Calculated properties

HfZrMo2N4 [#25], ε_biax = +1% in the (001) plane | GGA-PBEsol | average DOS within approximately ±0.2 eV of the Fermi level: 0.312 states/eV per atom | elastic strain energy: 4.058 meV atom⁻¹ | average in-plane stress (σxx + σyy)/2 (tensile > 0): 6.152 GPa
FePdB2 [#38] | GGA-PBE | magnetic moment per atom: 0.37 μ_B/atom
HfZrTi2S8 [#156], ε_biax = +3% in the (0001) plane | PBE+D3(BJ) | out-of-plane strain normal to (0001): -1.249 %
WMoS2Se2 [#6], (001) biaxial strain, ε∥ = +2%, ε⊥ = 0 | HSE06 (remark: doubtful: it includes the strain energy of another functional's geometry) | elastic strain energy: 6.119 meV atom⁻¹
Ta4C5 [#87] | GGA-PBE | average volume per atom: 12.1 A^3/atom
HfTe2I2, sheet | GGA-PBEsol | CBM depth below vacuum: 4.22 eV
GaCrP [#189] | PET-OMat-S (machine-learned potential) | minimum optical phonon frequency ω_min at the Γ point (imaginary modes negative): 113.8 1/cm
GaAlPSb [#156] | MACE-MPA-0 (machine-learned potential) | minimum optical phonon frequency ω_min at the Γ point (imaginary modes negative): 65.75 1/cm
CrFeO3 [#148], under uniaxial strain of +2.4% in the [0001] direction, other dimensions fixed | GGA-PBE | mean NN distance: 1.952 Å | shortest bond length from O to its first coordination sphere: 1.950 Å | maximum first-shell bond length around oxygen: 2.285 Å
AuO2F6 [#2] | vdW-DF-C09 (remark: doubtful: the average over energy may be far from the value at the Fermi level itself, and can even change the other way) | average DOS within approximately ±0.2 eV of the Fermi level: 0.940 states/eV per atom
Fe5Rh4Ir [#83] | MACE-MPA-0 (machine-learned potential) | elastic stiffness coefficient c44: 116.1 GPa | VRH Poisson's ratio: 0.371 | aggregate compressional wave velocity VP: 5.088 km/s | vt (polycrystal): 2.304 km/s | θD from elastic constants: 323.1 K
Ir2CoNiAl4 [#123] | r²SCAN | average DOS within approximately ±0.2 eV of the Fermi level: 0.333 states/eV per atom | degree of spin polarisation around EF: 32.03 % | maximum spin magnetic moment on a single atom: 0.911 Bohr magnetons
m-lithium metazirconate | mBJ | conduction-band effective mass: 0.99 m0
In2GaAsSb2 [#156], at a pressure of 4.5 GPa | PET-OMat-S+D3(BJ) (machine-learned potential) (remark: without LO-TO splitting) | highest phonon wavenumber at q = 0 (without LO–TO splitting): 232 1/cm
TiSn3S5Se3 [#156], -1.2% axial strain in the [1-100] direction | PET-OMAD-S+D3(BJ) (machine-learned potential) | average volume per atom: 21.1 A^3/atom
AgCuAl3 [R3m] | EAM (force field) | minimum optical phonon frequency ω_min at the Γ point (imaginary modes negative): 64.34 1/cm
bismuth trisulfide, sheet, biaxial in-plane strain ε = -1% | GGA-PBEsol | CBM depth below vacuum: 4.37 eV
WZr3SeTe7 [#6] | rev-vdW-DF2 | average DOS within approximately ±0.4 eV of the Fermi level: 0.561 states/eV per atom
InGa2Al3N6 [#8], sheared by +2.25% between the [010] and [100] axes | GGA-PBE | conduction-band effective mass: 0.21 m0
LiAgF2 [#31] | r²SCAN (remark: doubtful: it includes the strain energy of another functional's geometry) | heat of formation: -2.10 eV/atom
ordered BaSi1.5Ge0.5 [#5] | GGA-PBEsol | average volume per atom: 25.5 A^3/atom
AuIn [Cmmm], at 4.5 GPa | GGA-PBE | lattice constant a: 5.258 Å | lattice parameter b: 5.257 Å | c: 2.920 Å | D_calc: 12.83 g/cm^3 | mean NN distance: 2.920 Å | shortest bond length from Au to its first coordination sphere: 2.920 Å
Nb2WMoS8 [#8], (100) biaxial strain, ε∥ = -3.6%, ε⊥ = 0 | PBE+D3(BJ) | mean NN distance: 2.397 Å | shortest bond length from Mo to its first coordination sphere: 2.389 Å | maximum first-shell bond length around molybdenum: 2.393 Å
B8NAs4Sb3 [#156] | GGA-PBEsol | average volume per atom: 14.4 A^3/atom
auricupride (AuCu3), sheared by +0.75% between the [110] and [001] axes | GGA-PBE | average DOS within approximately ±0.2 eV of the Fermi level: 0.285 states/eV per atom | mean Fermi velocity ⟨vF⟩: 8.304 10⁵ m/s | elastic strain energy: 0.164 meV atom⁻¹ | shear component of the stress tensor: 0.563 GPa
In3Ga2AlP6 [#156] | GGA-PBE | theoretical band gap: 0.73 eV
PtP2 [C2/c] | SevenNet-l3i5 (machine-learned potential) (remark: without LO-TO splitting) | highest phonon wavenumber at q = 0 (without LO–TO splitting): 432 1/cm
Fe3Zn6Al4 [#194] | GGA-PBE | magnetic moment per atom: 0.00 μ_B/atom
SiAsCl [#46] | PBE+D2 | conduction-band effective mass: 0.62 m0
CsKAgInCl6 [#131] | WC (remark: doubtful) | directional harmonic mean hole mass ⟨1/mh*⟩⁻¹: 0.648 m0
LiBiO2 [#194] | SevenNet-l3i5 (machine-learned potential) (remark: without LO-TO splitting) | highest phonon wavenumber at q = 0 (without LO–TO splitting): 814 1/cm
Mg3ZnS4 [P-6m2] | PBE+D4 | average volume per atom: 20.4 A^3/atom